Calculated properties

crystal; system; functional; remark; result
Ru(0001)-p(2×2)-O (θ = 1/4, hcp sites); "C atom (bonded to 3 H and N; one of 4 alike) of intact adsorbed Mo(NtBu)2(NMe2)2, adsorbed at an areal density of 0.57/nm²"; RPBE ΔSCF on r2SCAN+rVV10 geometries; not checked against measurements; core-level C 1s binding-energy shift (relative to C bonded to 3 H and N in gaseous Mo(NtBu)2(NMe2)2, after adding the adsorbate-free surface's work function) -0.90 eV
bare monoclinic HfO2(-111); "C atom (bonded to H and 2 C; one of 4 alike) of intact adsorbed benzotriazole, coverage 0.76 per nm²"; HSE06 ΔSCF on r2SCAN+rVV10 geometries; "not checked against measurements; at best metastable, as a reacted form is lower; less sure, as electrons probably drifted into a level that the hole pulls down"; core-level C 1s binding-energy shift (relative to C bonded to H and 2 C in gaseous benzotriazole, a mean over 4 such atoms) 0.31 eV